Computed values

With r²SCAN+rVV10, we obtain for the reaction O-H* + Ti(NMe2)4 → O-Ti(NMe2)3* + HNMe2 (first ligand exchange) on hydroxylated bixbyite Y<sub>2</sub>O<sub>3</sub>(111) (3.1 bridging OH nm⁻²) (1.94 nm² supercell) a Bader charge of the reacting O atom at the transition state of -1.33 e, a Bader charge of the reacting H atom at the transition state of 0.55 e, a Bader charge of the reacting Ti atom at the transition state of 2.12 e and a Bader charge of the reacting N atom at the transition state of -1.21 e.